DFT results

Calculations on AlPOTe2Se [#1] with DFT-PBEsol yield a conduction-band effective mass of 0.71 m₀.
Calculations on MnCo2Pt [#123] with r2SCAN+SOC yield a N(E) within ~0.2 eV of E_F of 0.587 states/eV per atom, a largest single-site spin moment (m_max) of 3.795 μB and a largest orbital moment magnitude on any atom of 0.071 μB.
With LAK, we obtain for wurtzite MgTe (+3% biaxial strain in (0001), no Poisson relaxation) an energy relative to the unstrained structure of 15.90 meV per atom and an average of the two in-plane principal stresses (tension taken as positive) of 2.309 GPa.
Calculations on BaSiO3 [R-3m] (+2.4% biaxial strain in the (11-20) plane, other dimensions held) with DFT-HSE06 yield a theoretical minimum direct band gap of 5.039 eV.
With SevenNet-0 (machine-learned potential), we obtain for Li2SiTeO6 [#146] (remark: without LO-TO splitting) a highest-frequency Γ mode without LO–TO splitting of 678 cm⁻¹.
Calculations on MgAg2SiSe4 [I-4] with DFT-PBEsol (remark: doubtful: two programs disagree under PBEsol) yield a lattice thermal conductivity at 300 K, averaged over x, y and z of 0.592 W/mK, a κ_L,c(300 K) of 0.577 W/mK and a κ_l,avg (300 K, no isotope scattering) of 0.595 W/mK.
With M05-2X, we obtain for InAsO4 [#63] a theoretical VBM–CBM gap of 7.20 eV.
With TASK, we obtain for CdS [#5] a theoretical VBM–CBM gap of 2.02 eV. When CdS (phase not stated) is measured, the band gap is 2.42 eV (direct, bulk).
Calculations on CoB [#62] with rev-vdW-DF2 yield a theoretical VBM–CBM gap of 0.00 eV. Experiment gives it a band gap of 0 eV (a metal, no gap).
With DFT-HSE06, we obtain for Mn2NiPt9 [#164] (+1.6% (0001) biaxial strain) a net magnetization of 1.06 μB/atom.
Calculations on Fe3Ni2 [#12] with DFT-r2SCAN yield a theoretical VBM–CBM gap of 0.00 eV.
With GLLB-SC, we obtain for BaMg3Te4 [#194] a directionally averaged hole effective mass (harmonic mean) of 0.352 m₀.
With r2SCANh, we obtain for Cs2SnH6 [P-3m1] a theoretical minimum direct band gap of 2.710 eV.
With GFN1-xTB (tight binding), we obtain for Al4PAs2Sb [#111] (+2.4% uniaxial strain parallel to [110]) a cell volume per atom of 22.5 Å3/atom.
With DFT-HSE06, we obtain for In3GaAs2Sb2 [#12] a Debye temperature from elastic constants of 214.8 K.
Calculations on KLiZnTe2 [#8] with DFT-r2SCAN yield a unit-cell edge length a of 7.832 Å, a b-axis length of 4.529 Å, a unit-cell parameter c of 8.302 Å, a density of 4.135 g/cm^3, an average nearest-neighbor distance of 2.833 Å and an average nearest-neighbor distance around Zn (CN = 4) of 2.744 Å.
With HISS, we obtain for Mo4S7Te [R3m] (remark: doubtful: the run may have ended in a false, metastable or unconverged electronic or spin state) a N(E) within ~0.4 eV of E_F of 0.498 states/eV per atom.
With PET-OMat-S (machine-learned potential), we obtain for CoFeSb [#129] a cell volume per atom of 15.3 Å3/atom.
Calculations on Zn5Hg3S8 [#156] with EV93 yield a directionally averaged hole effective mass (harmonic mean) of 0.592 m₀.
With DSH, we obtain for SrPbSO6 [#149] a theoretical minimum direct band gap of 4.517 eV.
With PET-OMat-S (machine-learned potential), we obtain for Al2InSe2S2 [#8] (remark: doubtful: the cell and its end members may not have kept one structure) an E_mix (ref. In3Se2S2 and Al3Se2S2, both C2/m) of 36.33 meV per atom.
Calculations on CsKRb2Te2 [#164] with TM yield a directionally averaged hole effective mass (harmonic mean) of 0.524 m₀.
With HSEsol, we obtain for In2GaAs3 [#36] a theoretical minimum direct band gap of 0.473 eV.
Calculations on MgZrCu [#129] with EAM (force field) (remark: doubtful: it relaxed to a cell whose proportions differ from the given one's by over 8%; without LO-TO splitting) yield a highest-frequency Γ mode without LO–TO splitting of 273 cm⁻¹.
Calculations on Ir2CuZn5 [#139] with DFT-PBEsol yield a lowest zone-centre optic mode frequency (negative when imaginary) of 43.22 cm⁻¹, a phonon-limited basal-plane resistivity at 300 K of 17.64 micro-ohm cm, a c-axis electron-phonon resistivity at 300 K of 12.00 micro-ohm cm, an EPC constant λ of 0.373 and an electron mean free path at 300 K of 8.089 nm.
Calculations on Ba2MgSb2 [#164] with DFT (LDA) yield a cell volume per atom of 36.6 Å3/atom.
With r2SCAN+D3(BJ), we obtain for MgHgZn3Te5 [#160] a theoretical minimum direct band gap of 0.916 eV.
Calculations on AgBTe2 [#12] with HISS yield a N(E) within ~0.2 eV of E_F of 0.235 states/eV per atom.
Calculations on AgCuZnSiSe4 [#82] with PET-OMat-S (machine-learned potential) yield a single-crystal elastic constant C44 of 29.56 GPa, an isotropic Poisson ratio (VRH) of 0.330, a speed of sound (longitudinal, polycrystalline) of 4.066 km s⁻¹, a transverse acoustic velocity v_T in polycrystalline form of 2.049 km s⁻¹ and a Debye temperature from elastic constants of 239.3 K.
With MS0, we obtain for KGeO6I [#149] a formation energy from the elements of -1.26 eV/atom.
Calculations on ScCu2GaO4 [#164] (+1.5% (0001) biaxial strain) with DFT-r2SCAN yield a lowest zone-centre optic mode frequency (negative when imaginary) of 27.91 cm⁻¹, a lattice thermal conductivity at 300 K, averaged over x, y and z of 14.14 W/mK, a phonon thermal conductivity perpendicular to the c-axis at 300 K of 11.09 W/mK, a κ_L,c(300 K) of 20.26 W/mK and a κ_l,avg (300 K, no isotope scattering) of 14.36 W/mK.
Calculations on In2Ga5P4As3 [Cm] with DFT (LDA) (remark: doubtful: it includes the strain energy of another functional's geometry) yield a formation energy from the elements of -0.30 eV/atom.